Calculations on gas-phase protolytic ligand exchange between AlCl₃ and HN(CH₃)₂ forming Al(N(CH₃)₂)Cl₂ and HCl with collision-limit rate theory on ωB97M-V//ωB97X-D3(BJ) (remark: this method missed its lab check on rates; no saddle was found, and the real rate may be far lower; the pair may be trapped as a complex) yield an upper limit to log10 of the reaction efficiency k/k_coll at 100 °C (high-pressure limit) of -8.0, an upper limit to log10 of the reaction efficiency k/k_coll at 200 °C (high-pressure limit) of -6.6, an upper limit to log10 of the reaction efficiency k/k_coll at 300 °C (high-pressure limit) of -5.6 and an upper limit to log10 of the reaction efficiency k/k_coll at 400 °C (high-pressure limit) of -4.9. With collision-limit rate theory on ωB97M-V//ωB97X-D3(BJ), we obtain for the gas-phase ligand exchange AlH(CH3)2 + AlH(CH3)2 → AlH2(CH3) + Al(CH3)3 (remark: not checked against measurements; no saddle was found, and the real rate may be far lower; the pair may be trapped as a complex) an upper limit to log10 of the reaction efficiency k/k_coll at 100 °C (high-pressure limit) of -0.5, an upper limit to log10 of the reaction efficiency k/k_coll at 200 °C (high-pressure limit) of -0.5, an upper limit to log10 of the reaction efficiency k/k_coll at 300 °C (high-pressure limit) of -0.5 and an upper limit to log10 of the reaction efficiency k/k_coll at 400 °C (high-pressure limit) of -0.5. With collision-limit rate theory on ωB97M-V//ωB97X-D3(BJ), we obtain for the gas-phase protolysis Cu(acac)2 + CH3OH → Cu(CH3O)(acac) + Hacac (Hacac: acetylacetone (enol), acac: acetylacetonate) (remark: this method missed its lab check on rates; no saddle was found, and the real rate may be far lower) an upper limit to log10 of the reaction efficiency k/k_coll at 100 °C (high-pressure limit) of -12.4, an upper limit to log10 of the reaction efficiency k/k_coll at 200 °C (high-pressure limit) of -9.4, an upper limit to log10 of the reaction efficiency k/k_coll at 300 °C (high-pressure limit) of -7.4 and an upper limit to log10 of the reaction efficiency k/k_coll at 400 °C (high-pressure limit) of -6.0. Calculations on the gas-phase protolysis CuI + CH3OH → Cu(CH3O) + HI with collision-limit rate theory on ωB97M-V//ωB97X-D3(BJ) (remark: this method missed its lab check on rates; no saddle was found, and the real rate may be far lower) yield an upper limit to log10 of the reaction efficiency k/k_coll at 100 °C (high-pressure limit) of -24.3, an upper limit to log10 of the reaction efficiency k/k_coll at 200 °C (high-pressure limit) of -19.2, an upper limit to log10 of the reaction efficiency k/k_coll at 300 °C (high-pressure limit) of -15.8 and an upper limit to log10 of the reaction efficiency k/k_coll at 400 °C (high-pressure limit) of -13.5. Calculations on the exchange reaction TiF₄(g) + Al(CH₃)₂Cl(g) → TiClF₃(g) + Al(CH₃)₂F(g) with collision-limit rate theory on ωB97M-V//ωB97X-D3(BJ) (remark: not checked against measurements; no saddle was found, and the real rate may be far lower) yield an upper limit to log10 of the reaction efficiency k/k_coll at 100 °C (high-pressure limit) of -0.4, an upper limit to log10 of the reaction efficiency k/k_coll at 200 °C (high-pressure limit) of -0.3, an upper limit to log10 of the reaction efficiency k/k_coll at 300 °C (high-pressure limit) of -0.2 and an upper limit to log10 of the reaction efficiency k/k_coll at 400 °C (high-pressure limit) of -0.2. Calculations on the insertion reaction ScCl₃ + SiCl₂ → Sc(SiCl₃)Cl₂ in the gas phase with collision-limit rate theory on ωB97M-V//ωB97X-D3(BJ) (remark: this method missed its lab check on rates; no saddle was found, and the real rate may be far lower; may be far slower at low pressure) yield an upper limit to log10 of the reaction efficiency k/k_coll at 400 °C (high-pressure limit) of -0.1. With collision-limit rate theory on ωB97M-V//ωB97X-D3(BJ), we obtain for the gas-phase protolysis Rh(Me-amd)(CO)2 + HI → RhI(CO)2 + HMe-amd (HMe-amd: N,N'-dimethylacetamidine, Me-amd: N,N'-dimethylacetamidinate) (remark: this method missed its lab check on rates; no saddle was found, and the real rate may be far lower; the pair may be trapped as a complex) an upper limit to log10 of the reaction efficiency k/k_coll at 100 °C (high-pressure limit) of -0.3 and an upper limit to log10 of the reaction efficiency k/k_coll at 200 °C (high-pressure limit) of -0.1. Calculations on the insertion reaction AlCl₃ + SiF₂ → Al(SiClF₂)Cl₂ in the gas phase with ωB97M-V//ωB97X-D3(BJ) (remark: not checked against measurements; no saddle was found, and the real rate may be far lower; may be far slower at low pressure) yield an upper limit to log10 of the reaction efficiency k/k_coll at 400 °C (high-pressure limit) of -0.1. With collision-limit rate theory on ωB97M-V//ωB97X-D3(BJ), we obtain for the reaction of AlCl₃ with N₂H₄ to form Al(NH₂NH)Cl₂ and HCl in the gas phase (remark: this method missed its lab check on rates; no saddle was found, and the real rate may be far lower; the pair may be trapped as a complex; a second search found a slower path, over a saddle) an upper limit to log10 of the reaction efficiency k/k_coll at 100 °C (high-pressure limit) of -6.0, an upper limit to log10 of the reaction efficiency k/k_coll at 200 °C (high-pressure limit) of -4.8, an upper limit to log10 of the reaction efficiency k/k_coll at 300 °C (high-pressure limit) of -4.0 and an upper limit to log10 of the reaction efficiency k/k_coll at 400 °C (high-pressure limit) of -3.4. With collision-limit rate theory on ωB97M-V//ωB97X-D3(BJ), we obtain for the gas-phase reaction Al(CH3CH(CH3)O)(CH3)2 + Si(OCH3)(OSiH3)3 → Al(CH3O)(CH3)2 + Si(OSiH3)3(OCH(CH3)2) (second reactant: a molecular model of a methoxy group; surface modeled: silica) (remark: not checked against measurements; no saddle was found, and the real rate may be far lower; the pair has a much lower bound form, so the molecule may stay on the site instead) an upper limit to log10 of the reaction efficiency k/k_coll at 100 °C (high-pressure limit) of -0.8, an upper limit to log10 of the reaction efficiency k/k_coll at 200 °C (high-pressure limit) of -0.8, an upper limit to log10 of the reaction efficiency k/k_coll at 300 °C (high-pressure limit) of -0.8 and an upper limit to log10 of the reaction efficiency k/k_coll at 400 °C (high-pressure limit) of -0.8.